| Compound | Case | Theory | Remark | Core-level Ti 2p3/2 binding-energy shift (relative to Ti bonded to 4 I in gaseous titanium tetraiodide) [eV] |
|---|---|---|---|---|
| hydroxylated anatase TiO2(001) surface (4.7 terminal OH/nm²) | Ti atom (in I3Ti; bonded to 3 I, and to 2 O of the surface) of the adsorbed product of the step O-H* + TiI4 → O-TiI3* + HI, areal coverage of 0.78 per square nanometer | HSE06 ΔSCF on r2SCAN+rVV10 geometries | not checked against measurements; the real surface's full reconstruction is left out; the product may have lower forms; less sure for a transition metal in a compound | -0.70 |